r2SCAN+rVV10 run on Pca2_1 HfO2 (011) slab in vacuum (8 cation layers), polar axis c, at +3% biaxial strain, with 1 × (OH⁻ added on the positive face and H⁺ added on the negative face) per 39 Å² cell (remark: not checked against measurements) finished: effective coordination number in cation layer 1, counted from the positively polarized surface = 5.4, effective coordination number in cation layer 2, counted from the positively polarized surface = 6.5, effective coordination number in cation layer 3, counted from the positively polarized surface = 6.7, effective coordination number in cation layer 4, counted from the positively polarized surface = 6.5, effective coordination number in cation layer 5, counted from the positively polarized surface = 6.5, effective coordination number in cation layer 6, counted from the positively polarized surface = 6.4